Simulation summary

compound & case & method & remark & result \\
\hline
Si(111), with one H on each top Si atom & etch step (*Si)3Si(NH2) + HF(g) → (*Si)2SiF(NH2) + *SiH (HF breaking the Si-Si back bond), 1.15 nm² cell & transition-state theory on HSE06-D3(BJ)//r2SCAN+rVV10 with a ωB97M-V cluster correction & r2SCAN+rVV10 missed its lab check on barriers & log10 of the forward rate per vacant site (s⁻¹) from the gas at a reactant partial pressure of 1 Torr and 25 °C -24.7; log10 of the forward rate per vacant site (s⁻¹) from the gas at a reactant partial pressure of 1 Torr and 250 °C -13.1; log10 of the forward rate per vacant site (s⁻¹) from the gas at a reactant partial pressure of 1 Torr and 600 °C -6.8; decadic logarithm of the barrier-crossing rate constant in s⁻¹ from the adsorbed state at 25 °C -21.8; decadic logarithm of the barrier-crossing rate constant in s⁻¹ from the adsorbed state at 250 °C -7.2; decadic logarithm of the barrier-crossing rate constant in s⁻¹ from the adsorbed state at 600 °C 0.7 \\
(101) surface of α-cristobalite SiO₂ with 4.9 Q³ silanols per nm² & reaction O-WF5* + H → O-WF4* + HF (ligand's removal by a hydrogen atom; following O-H* + WF6 → O-WF5* + HF; the grafted W is bonded to one O of the surface), simulation cell of area 1.63 nm² & transition-state theory on r2SCAN+rVV10 & not checked against measurements & log10 of the gas-surface reaction rate per available site (s⁻¹) at a reactant partial pressure of 1 Torr and 100 °C 0.9; log10 of the gas-surface reaction rate per available site (s⁻¹) at a reactant partial pressure of 1 Torr and 200 °C 1.9; log10 of the gas-surface reaction rate per available site (s⁻¹) at a reactant partial pressure of 1 Torr and 300 °C 2.6; log10 of the gas-surface reaction rate per available site (s⁻¹) at a reactant partial pressure of 1 Torr and 400 °C 3.0 \\
bare Ge(001)-(2×1) surface, biaxial strain −3.0% & reaction SiH2Cl2(g) → SiHCl2* + H* (dissociative adsorption) at the two atoms of one dimer (bare Ge and bare Ge), surface supercell of 2.41 nm² & transition-state theory on rev-vdW-DF2//r2SCAN+rVV10 & r2SCAN+rVV10 missed its lab check on barriers & log10 of the rate in s⁻¹ per unoccupied site for gas-phase reactant at 1 Torr crossing the barrier at 300 °C -1.4; log10 of the rate in s⁻¹ per unoccupied site for gas-phase reactant at 1 Torr crossing the barrier at 400 °C -0.9; log10 of the rate in s⁻¹ per unoccupied site for gas-phase reactant at 1 Torr crossing the barrier at 500 °C -0.6; log k (base 10, s⁻¹) referenced to the adsorbed state, T = 300 °C 6.4; log k (base 10, s⁻¹) referenced to the adsorbed state, T = 400 °C 7.2; log k (base 10, s⁻¹) referenced to the adsorbed state, T = 500 °C 7.8 \\
Si0.5Ge0.5(100)-(2×1), with one Cl on each dimer atom & etch step (*Si)2GeCl2 + Cl2(g) → (*Si)GeCl3 + *SiCl (Cl2 breaking the Ge-Si back bond; once the site has reacted with 1 Cl2), at a site where one Ge atom starts bonded to Cl at 2.14, Cl at 2.24, Si at 2.37, Si at 2.46 Å, 1.22 nm² cell & transition-state theory on HSE06-D3(BJ)//r2SCAN+rVV10 with a CCSD(T) cluster correction & r2SCAN+rVV10 missed its lab check on barriers; a lower path may exist; includes the strain of a crowded layer; one random arrangement of the alloy & base-10 logarithm of the forward rate per unoccupied site in s⁻¹, from the gas at 1 Torr, 25 °C -10.7; base-10 logarithm of the forward rate per unoccupied site in s⁻¹, from the gas at 1 Torr, 250 °C -5.1; base-10 logarithm of the forward rate per unoccupied site in s⁻¹, from the gas at 1 Torr, 600 °C -2.1; common logarithm of the elementary-step rate constant in s⁻¹ at 25 °C, referenced to the adsorbed state -4.2; common logarithm of the elementary-step rate constant in s⁻¹ at 250 °C, referenced to the adsorbed state 2.5 \\